We ran DFT-r2SCAN on a rhenium-on-aluminum substitution (4-fold site) in Ca2Al2O5 (space group Ima2, No. 46) (1 in 8) (remark: doubtful: two programs disagree under PBEsol) and found that its largest local spin magnetic moment μ_spin is 0.904 μ_B.